According to LAK on r2SCAN geometries, an O atom (bonded to 1 Ga and 3 Zn; 3.24 Å from the defect) at interstitial H (charge -1; as a hydroxyl; nearest metals Ga at 2.3 Å, Zn at 2.4 Å, Ga at 2.6 Å, Ga at 2.7 Å and Zn at 2.8 Å) in amorphous oxide of Ga and Zn in the atomic ratio 1:2 (remark: such values missed their lab check; a learned potential made the glass; it may ionize in a larger cell; metals trap two of the electrons, and in HSE06 such forms are almost never as stable as charge +1) has a quadrupole coupling C_Q of ¹⁷O of 2.68 MHz.
According to r²SCAN, interstitial Fe in HfSiO4 (I41/amd) (in the lowest form on its migration path) (remark: the supercell may bias an open shell's anisotropy; not checked against measurements) has a lowest principal value of the elastic dipole (positive if it expands the crystal) (charge 0) of 9.2 eV, a middle principal value of the elastic dipole (positive if it expands the crystal) (charge 0) of 10.8 eV and a highest principal value of the elastic dipole (positive if it expands the crystal) (charge 0) of 13.1 eV.
At the RPBE//rev-vdW-DF2 level, Si₂H₆* → SiH₃SiH₂* + H* on Cl-precovered, Si-terminated NiSi₂(111) (9.5 Cl/nm²) (1.15 nm² cell) (remark: the surface itself rearranges; the layer rearranges into a higher form than its reference, and a lower one may exist; it binds differently on the clean surface) shows an energy of the transition state less that on the clean surface, both relative to the gas of 1.86 eV.
At the r2SCAN+rVV10//rev-vdW-DF2 level, HI adsorbed on Ru(0001) precovered with 5.9 Cl per nm² (1.02 nm² cell) (remark: the same calculation in rev-vdW-DF2 missed its lab check on clean surfaces) shows an adsorption energy (negative if bound) of -0.98 eV.
At the RPBE//r2SCAN+rVV10 level, the etch step (*Si)2SiI2 + I(g) → (*Si)SiI3 + *Si• (I• breaking the Si-Si back bond; once the site has reacted with 1 HI) on (111) surface of silicon with one H atop every top-layer Si atom (1.15 nm² cell) (remark: r2SCAN+rVV10 missed its lab check on barriers; a barrierless path may exist; a lower path may exist; its electronic state is in doubt; semilocal DFT tends to lower or remove radicals' barriers; the path was followed in a higher electronic state) shows an activation barrier (from the adsorbed state) of 0.79 eV and a reverse barrier of 0.60 eV.
At the rev-vdW-DF2//r2SCAN+rVV10 level, the reaction Sn(tfac)4* → Sn vacancy + Sn(tfac)4(g) (tfac = trifluoroacetylacetonate) at a top Sn atom (originally bonded to 6 F) on (001)-oriented SnF₄ surface (1.65 nm² cell) (remark: not checked against measurements; a state is an ion pair, not a neutral adsorbed molecule; a state may be metastable) shows a desorption energy of the etch product of 2.91 eV.
According to r²SCAN, the Σ5 (310)[001] symmetric tilt coincidence-site-lattice boundary in CsCl-type RhAl with Ag occupying the Al site (one solute atom per 0.84 nm²) (remark: not checked against measurements) has a Rice-Wang change in the work of separation per solute atom (negative if embrittling) (solute left where the cleavage finds it) of 0.10 eV, a change in the work of separation per area (solute left where the cleavage finds it) of 0.02 J/m² and a free-surface segregation energy from a substitutional site in bulk RhAl (negative if bound) (solute left where the cleavage finds it) of -0.52 eV.
According to rev-vdW-DF2, NiN* → Ni* + N* on Al-terminated Ni₂Al₃(101̄1) (remark: this method puts whole depositions too far uphill) has a reaction energy (each species adsorbed separately) of -1.70 eV.
At the DD-RSH-CAM + a hydrogenic model with r2SCAN's band mass level, a C substitutional on As in cubic ordered AlSb₀.₁₂₅As₀.₈₇₅ (F4̄3m) (an ordered alloy, on the 24g site with 4 Al neighbours at a mean 2.47 Å) (remark: this method missed its lab check) shows a transition level above valence band (0/-1) of 0.08 eV and a transition level below conduction band (0/-1) of 1.70 eV.
According to HSE, a Si atom (bonded to 2 O at 1.59 to 1.60 Å and 2 N at 1.65 to 1.83 Å; 2.8 Å from the defect's centre; 3.9 Å into the amorphous Si2N2O from the interface) at an O vacancy (charge +2; 2.8 Å into the amorphous Si2N2O from the interface) in a stack of Si2N2O on Si(001) (remark: one small model of the interface) has an intrinsic-atomic-orbital (IAO) charge of Si (ground state) of 1.67 e.
According to r2SCAN with HSE06 band edges, a Pt interstitial in ferroelectric LiTaO₃ (in the growth that favours it most, with chemical potentials relative to the elements of 0 eV for Pt) (remark: a lower state may be missing; an unsure finite-size correction; the guest may have taken a host atom's site; not checked against measurements) has a formation energy with Fermi level at valence band top (charge +6) of -9.42 eV, a formation energy with Fermi level at valence band top (charge +5) of -8.86 eV, a formation energy with Fermi level at valence band top (charge +4) of -8.12 eV and a formation energy with Fermi level in mid gap of 2.75 eV.
According to HSE, a defect pair of a substitutional Be impurity and a substitutional S impurity in cubic C (Fd3̄m) (charge -1, spin 1/2, about Cs symmetry, nucleus: C with 3 C at 1.51 to 1.55 Å and 1 S at 1.70 Å, 1.7 Å from the atom with the most spin, mean of 2 alike) has an isotropic ¹³C hyperfine coupling a of 70.7 MHz, an axial ¹³C hyperfine coupling b (A∥ = a + 2b) of 4.29 MHz, a net spin on the atom (in its Voronoi cell) of 0.055 electrons, a net s spin on the atom (in its PAW sphere) of 0.009 electrons and a net p spin on the atom (in its PAW sphere) of 0.016 electrons.
At the HISS level, a defect pair of an Al substitutional on Zn and a Zn vacancy defect in monoclinic InGaZnO₄ (P2/m) (with its cations ordered, net spin 1 μB at charge +2 and 0 μB at charge +1) (remark: one charge is never the lowest (negative U)) shows a mass-weighted displacement ΔQ between the charge states (+2/+1) of 3.10 amu^½ Å and a largest displacement of an atom between the charge states (+2/+1) of 0.26 Å.
At the r2SCAN with half a core hole level, an O atom (neighbours Ga at 1.93 Å (which has 4 O), Zn at 2.01 Å (4 O), In at 2.18 Å (6 O), In at 2.20 Å (6 O)) in amorphous In-Ga-Zn oxide (In:Ga:Zn = 1:3:2) (defect-free, quenched sample 8, 1 eV broadening, energy scale calibrated to ZnO's measured peak) (remark: not checked against measurements; a learned potential made the glass) shows a peak cross-section of the O K-edge absorption (1st of 3 peaks) of 0.90 Mb, a peak cross-section of the O K-edge absorption (2nd of 3 peaks) of 1.02 Mb and a peak cross-section of the O K-edge absorption (3rd of 3 peaks) of 1.43 Mb.
At the BEEF-vdW on rev-vdW-DF2 geometries level, an ordered monolayer of the amine C12H27N (R-NH2 → RNH2*, R = dodecyl) on adsorbate-free TiC(100) (remark: not checked against measurements; a small difference, which magnifies errors) shows a reaction energy per added molecule (on going from 3.57 to 4.29 per nm², negative if favourable) of -1.8 eV and a reaction energy per added molecule (on going from 4.29 to 5.36 per nm², negative if favourable) of -0.6 eV.
At the PBE0-D3(BJ)//ωB97X-D3(BJ) (ωB97X-V for some structures) level, the ReCl₅···Si₂H₆ precursor complex on the gas-phase silylation pathway to Re(SiH₃)Cl₄ + SiH₃Cl (triplet) (remark: not checked against measurements; strong spin-orbit coupling is left out) shows an enthalpy at 298 K relative to the separated reactants of -15.0 kJ/mol.
According to HSE06 ΔSCF on r2SCAN geometries, a defect pair of a La substitutional on Hf and a H interstitial in ordered Hf₀.₅Zr₀.₅O₂ (Pc) (polar orthorhombic phase, Hf and Zr in alternate (001) planes, charge -2, atom: O with 2 Zr at 2.07 to 2.29 Å, 1 Hf at 2.14 Å, 1 La at 2.31 Å and 2 O at 2.38 to 2.39 Å, 2.2 Å from the defect) (remark: such values missed their lab check) has a core-level O 1s binding-energy shift (relative to the same site in the perfect crystal) of -0.36 eV and a core-level O 1s binding-energy shift (relative to the mean over O's sites in the perfect crystal) of -0.60 eV.
According to GGA-PBEsol, the A step (close-packed, with a square microfacet) on the (111) surface of Co (Fm-3m) (unreconstructed, one layer high, from the vicinal (223) surface with terraces 9.9 Å wide) (remark: such dipoles came out smaller than the few measured ones) has a step dipole moment per period (positive if it lowers the work function) of 0.221 D.
At the LAK ΔSCF on r2SCAN geometries level, an O atom (neighbours Zn at 1.98 Å (which has 5 O), In at 2.14 Å (6 O), In at 2.22 Å (4 O), In at 2.35 Å (6 O); 3.53 Å from the defect) at an O vacancy (charge 0; the missing O was bonded to 1 In, 1 Ga and 1 Zn; nearest metals In at 1.8 Å, Ga at 2.0 Å, Zn at 2.2 Å, In at 3.3 Å and In at 3.5 Å) in amorphous phase of In-Ga-Zn-O with 2:3:1 cation stoichiometry (remark: not checked against measurements; a learned potential made the glass; includes a lasting rearrangement of the glass) shows a core-level O 1s binding-energy shift (relative to its element's mean in the defect-free film) of -0.48 eV.
According to LAK on r2SCAN geometries, an O atom (bonded to 4 In; 3.74 Å from the defect) at interstitial H (charge -1; as a hydroxyl; nearest metals In at 2.5 Å, In at 2.6 Å, In at 2.7 Å, In at 2.8 Å and In at 2.9 Å) in amorphous In₂O₃ (a-In₂O₃) (remark: such values missed their lab check; a learned potential made the glass; it may ionize in a larger cell; metals trap two of the electrons, and in HSE06 such forms are almost never as stable as charge +1; includes a lasting rearrangement of the glass) has a quadrupole coupling C_Q of ¹⁷O of 2.21 MHz.
At the r2SCAN+rVV10 level, the reaction Si-O + H2S → Si-SH + H-O of one molecule with one Si-O bond in organosilicate glass (SiCOH) with 25% of its bridges as Si-CH₂-Si (Si₃₂C₁₆O₄₈H₃₂ model) (at one 1.63 Å bond picked for a low transition state, with the attacked Si bonded to 3 O and 1 C, and the leaving O to 2 Si at an angle of 138° to the bond) (remark: this method missed its lab check on reaction energies; the glass is a bond-switching model) shows a free energy of reaction (each gas at 1 bar, 25 °C) of 1.60 eV, a free energy of reaction (each gas at 1 bar, 400 °C) of 2.21 eV and a free energy of reaction (each gas at 1 bar, 900 °C) of 2.98 eV.
According to LAK on r2SCAN geometries, an O atom (neighbours Ga at 1.83 Å (which has 5 O), Ga at 1.93 Å (6 O), Zn at 2.10 Å (4 O), Ga at 2.12 Å (5 O); 3.88 Å from the defect) at an O vacancy (charge +2; the missing O was bonded to 1 In, 1 Ga and 1 Zn; nearest metals Zn at 2.2 Å, In at 2.4 Å, Ga at 2.7 Å, Ga at 3.2 Å and Ga at 3.8 Å) in amorphous phase of In-Ga-Zn-O with 1:4:1 cation stoichiometry (remark: such values missed their lab check; a learned potential made the glass; the sign means little, as η is near 1) has a quadrupole coupling C_Q of ¹⁷O of -3.19 MHz and a field-gradient asymmetry η of 0.92.
At the TASK on r2SCAN geometries level, Te-doped AlP (F-43m, 3.8×10²⁰ cm⁻³, 1.56% of P sites substituted) (periodic array of neutral dopants, at the undoped r2SCAN lattice, no spin-orbit coupling) (remark: not checked against measurements) shows a band velocity relative to the undoped band's (corrected for the array's band folding, at the Fermi surface) of 1.02, a spectral weight kept by the unfolded band (at the Fermi surface) of 90 %, a share of the band on Te (at the Fermi surface) of 1.8 % and a share of the band on the replaced atom before doping (at the Fermi surface) of 0.8 %.
According to r²SCAN, Ga-site Fe at the 90° Sb-core Shockley partial in cubic GaSb (F4̄3m) (Burgers vector 1/6⟨112⟩, line along ⟨110⟩, glide plane (111), core structure: glide set, with the double-period reconstruction, one defect per 17.3 Å of line) has a distance from Fe to its nearest atom (in the bulk, charge -1) of 2.61 Å, a Löwdin charge of Fe (in the bulk, charge -1) of 0.85 e and a Hirshfeld moment of Fe (in the bulk, charge -1) of 3.32 μB.
According to GGA-PBEsol, Sb randomly substituted for Mo in cubic Mo (Im3̄m) (12.0 per 100 lattice sites) has a density of states at the Fermi level of 0.59 states/(eV atom).
According to r2SCAN on r2SCAN+rVV10 geometries, a surface O atom (bonded to 2 Ta, and to Hf of the adsorbate; 1.9 Å below the adsorbate-free surface's top heavy atom) beside the adsorbed product of the step O-H* + O-Hf(NMe2)3* → (O)2Hf(NMe2)2* + HNMe2 (earlier: Hf(NMe2)4 binds at O-H and loses NMe2 as HNMe2) on amorphous Ta2O5 with 4.7 OH per nm² (coverage 0.79 per nm²) (remark: one small patch, and a learned potential made the glass; the surface is metastable, as it has a lower form; the product may have lower forms) has a Bader charge of O (ground state) of -1.27 e and a Bader charge of O (with the core hole, counting its charge) of -0.78 e.
At the HSE level, Li on Be's site next to interstitial H in wurtzite BeO (P63mc) (in its lowest form at each charge) (remark: not checked against measurements) shows a change in formation energy at a hydrostatic volume change of -1.5% (charge +1, Fermi level at the valence band top) of 148 meV, a change in formation energy at a hydrostatic volume change of +1.5% (charge +1, Fermi level at the valence band top) of -152 meV, a change in formation energy at -2% biaxial strain in the (001) plane (charge +1, Fermi level at the valence band top) of 265 meV, a change in formation energy at +2% biaxial strain in the (001) plane (charge +1, Fermi level at the valence band top) of -237 meV, a change in formation energy at -1% strain under uniaxial stress along [100] in the most favourable orientation (charge +1, Fermi level at the valence band top) of 42 meV and a change in formation energy at +1% strain under uniaxial stress along [100] in the most favourable orientation (charge +1, Fermi level at the valence band top) of -45 meV.
At the B3LYP-D4/C-PCM level, the third transition state in the aqueous cleavage of the Si-Si bond of SiH(OH)2-SiH3 (a cluster model of silicon) by water (helped by NH3) (3 further explicit waters, etchant at 1 mol/L, associative path; at this point: Si-Si breaks) shows a Si-Si distance (bond to the leaving group) of 2.972 Å and a magnitude of the imaginary frequency of 153 cm-1.
At the r²SCAN level, an O vacancy with added F near the interface of SiO₂ on Si₀.₇₅Ge₀.₂₅(001) strained to Si (0.4 Å into the amorphous SiO2 from interface 1) (remark: one site in one model; shallow levels aren't counted; its depth differs with its charge) shows a stable charge with the Fermi level at the VBM of Si0.75Ge0.25 of 1 e and a stable charge with the Fermi level at the CBM of Si0.75Ge0.25 of 0.00 e.
At the ωB97M-V//ωB97X-D3(BJ) (ωB97X-V for some structures) level, an intermediate of the gas-phase ligand exchange Co(CH2CHCH2)(CO)3 + AlH(CH3)2 → CoH(CO)3 + Al(CH2CHCH2)(CH3)2 (singlet, with both the old and the new bonds, off the path) (remark: not checked against measurements) shows an enthalpy at 298 K relative to the separated reactants of -52.7 kJ/mol.
At the r2SCAN molecular dynamics level, one impact of a neutral 25 eV F atom on monolayer hexagonal BN (h-BN), freestanding (incident along the normal, on a line that passes 0.71 Å from B at the top and 0.73 Å from N at the top, slab at 0 K, depths below the host's highest atom, negative above it) (remark: one trajectory, not a mean) shows a kinetic energy of the slab (at 0.6 fs) of 0.00 eV, a kinetic energy of the slab (at 4.5 fs) of 0.01 eV, a kinetic energy of the slab (at 8.4 fs) of 0.06 eV, a kinetic energy of the slab (at 12.4 fs) of 0.65 eV, a kinetic energy of the slab (at 15.1 fs) of 4.02 eV and a kinetic energy of the slab (at 20.8 fs) of 15.72 eV.
According to r²SCAN, substitutional Ag on the Al site at the Σ5 (310)[001] symmetric tilt grain boundary in L1₂-ordered Al₃Sc (substituting on the most compressed Al site, one solute atom per 1.06 nm²) (remark: not checked against measurements) has a segregation energy from a substitutional site in bulk Al3Sc (negative if bound) of -0.12 eV.